DFT results

According to r2SCAN on HSE06 geometries, Ag on Si's site in 4H-SiC [P63mc] (4H polytype, charge 0, spin 3/2, on the hexagonal site of Si, about C3v symmetry, nucleus: Si with 4 C at 1.85 to 1.89 Å, 3.13 Å from the atom with the most spin, mean of 3 alike) (remark: the isotropic part lacks core polarization) has an isotropic ²⁹Si hyperfine parameter A_iso of 4.74 MHz and an axial spin-dipolar term b of the ²⁹Si A-tensor (A∥ = a_iso + 2b) of -0.31 MHz.

According to hybrid DFT (HSE06), In on Si's site next to Pt on Si's site in diamond cubic Si [Fd-3m] (charge 0, spin 1/2, about Cs symmetry, nucleus: Si with 4 Si at 2.35 to 2.36 Å, 3.76 Å from the atom with the most spin, mean of 2 alike) (remark: the isotropic part lacks core polarization) has an isotropic ²⁹Si hyperfine parameter A_iso of -18.3 MHz and an axial spin-dipolar term b of the ²⁹Si A-tensor (A∥ = a_iso + 2b) of -3.74 MHz.

According to r2SCAN on HSE06 geometries, Si_N-Si_N in beta-Si₃N₄ [P6₃/m] (charge -1, spin 1/2, on the N site with 3 Si at a mean 1.73 Å and the N site with 3 Si at a mean 1.73 Å, about C1 symmetry, nucleus: Si with 3 N at 1.75 to 1.81 Å and 1 Si at 2.17 Å, with the most spin) (remark: this charge is never the stable one; the isotropic part lacks core polarization) has an isotropic ²⁹Si hyperfine parameter A_iso of -91.4 MHz and an axial spin-dipolar term b of the ²⁹Si A-tensor (A∥ = a_iso + 2b) of -18.7 MHz.

According to hybrid DFT (HSE06), Hf_Si-C_Si in quartz (SiO₂) [P3₂21] (charge +1, spin 1/2, about C1 symmetry, nucleus: Si with 4 O at 1.59 to 1.68 Å, 1.68 Å from the atom with the most spin) (remark: the isotropic part lacks core polarization) has an isotropic ²⁹Si hyperfine parameter A_iso of 37.7 MHz and an axial spin-dipolar term b of the ²⁹Si A-tensor (A∥ = a_iso + 2b) of -0.93 MHz.